Calculated properties

* cubic VRh3 (space group Pm-3m), Bi(Rh) defect, 1 out of 24: r2SCAN meta-GGA substitution energy 1.65 eV
* rhombohedral In2Al3P3Sb2 (space group R3m): PET-OMAD-S (machine-learned potential) atomic volume 25.6 Å3/atom